Calculated properties

Task: estimate the B3LYP-D4/C-PCM with 12 explicit outer waters result for the uncharged aqueous species [WO(C4H4O5)(OH)2] (octahedral, singlet, ligand bound by 1 alcohol O and 2 carboxyl O, protonated at carboxyl O; ligand, in any protonation state: L-malate).
Answer: mean bond length from W to the ligand's alcohol O 1.939 Å, mean length of the W–O bonds to the ligand's carboxyl donors 2.235 Å, average W–O distance to the oxo ligands 1.720 Å, mean W–O(hydroxo) distance 1.865 Å, number of hydrogen bonds accepted from the solute by outer-shell water molecules 3 and number of hydrogen bonds accepted from outer-sphere water molecules 5